Computed values

Compound	Space group	System	Functional	Energy in PBEsol above the mixture of its competing phases [meV per atom]
Ti2Ni3Si	P63/mmc	compare: mixture	PBEsol against the same mixture relaxed again	24
TaGe2	P6222	compare: mixture	PBEsol against the same mixture relaxed again	-91